| Compound | Method | Valence band offset E_v(SnF₄) − E_v(Ge) [eV] | Conduction band offset E_c(SnF₄) − E_c(Ge) [eV] |
|---|---|---|---|
| SnF₄ (001)/Ge (100) heterojunction | r2SCAN+rVV10 with HSE06 band edges | -6.03 | -1.15 |